First-principles data

## W (Pm-3n, no. 223), H at an interstitial site, competing low-energy geometry, H–W coordination number 4, d(H–nearest ideal W site) = 1.75 Å
r2SCAN results
energy quantum of the softest of the three localised hydrogen vibrations with the host held fixed: 148 meV
second-lowest of the three local vibrational mode energies of H (host atoms fixed): 185 meV
vibrational quantum hν of H in a rigid host (stiffest of three modes): 198 meV

## Hf0.5Zr0.5O2:Sn (Pca2₁, Sn on 6.25% of cation sites), all stresses relaxed to zero, one SQS model Hf15Zr15Sn2O64, homogeneous (not domain-wall) switching with polar and spacer layers swapped
r2SCAN+rVV10 results
average anion displacement relative to the cations: 0.559 angstrom
effective charge per anion over the polarization reversal path: -1.95 e

## otherwise H-covered Si(110), reaction SbH3(g) → SbH2* + H* (dissociative adsorption) at two bonded surface atoms (bare Si and bare Si), 1.25 nm² cell
rev-vdW-DF2//r2SCAN+rVV10 results
remark: r2SCAN+rVV10 missed its lab check on barriers
ΔE‡ (from the adsorbed state): 0.14 eV
ETS relative to separated reactants: -0.35 eV
reverse barrier height Eb,rev: 2.18 eV

## methylated amorphous SiO2 (a model of SiOCH), with 2.8 Si-CH3 and 1.4 OH per nm², inhibitor layer of (tert-butyl)(dimethylamino)dimethylsilane (bound by SiMe2(tBu)(NMe2) + H* → SiC6H15* + C2H7N), 1.45 nm² cell
r2SCAN+rVV10 results
remark: this method missed its lab check on layers' densities and losses; one more molecule would fit; one patch of a glass that a learned potential made; the slab may have a lower form
reaction energy per newly adsorbed molecule as the surface density rises from 0 to 0.7 molecules/nm²: -1.10 eV
reaction energy per newly adsorbed molecule as the surface density rises from 0.7 to 1.4 molecules/nm²: -0.34 eV

## an adatom of Na on free-standing monolayer 2H-MoSe2
HSE06 results
equilibrium charge state at midgap: 1 e
highest stable charge state: 1 e
lowest thermodynamically stable charge state: 0.00 e

## amorphous Si3N4 surface with 4.3 NH2 nm⁻² and 4.3 NH nm⁻², ethanol adsorbed, 10 Pa gas pressure, 1.16 nm² cell
transition-state theory on rev-vdW-DF2//r2SCAN+rVV10 results
remark: not checked against measurements; one patch of a glass that a learned potential made; the slab has a lower form
log10(equilibrium coverage) of the molecularly adsorbed species at 250 °C, as a fraction of sites and with reactions neglected: -5.2

## gaseous MoO2S, name: dioxosulfidomolybdenum
ωB97X-D3(BJ) results
Mo–O distance (center to ligand): 1.679 angstrom
distance between the molybdenum and sulfur atoms: 2.121 angstrom
O-Mo-O bond angle: 111 degrees
smallest O–Mo–S valence angle: 111 degrees
maximum O-Mo-S angle: 112 degrees

## SiH/Ru(0001)
rev-vdW-DF2 results
adsorbate net charge from Bader charge analysis: 0.44 e
adsorption-induced work function change at a coverage of one adsorbate per 1.02 nm²: -0.11 eV
highest adsorbate normal-mode frequency (harmonic approximation): 2090 1/cm